First-principles data

compound	case	measured	method	vacuum work function [eV]
paramontroseite VO2	(100) face, d_slab = 18.5 Å	VO2 (P21/c): work function = 4.81 eV	WC	5.61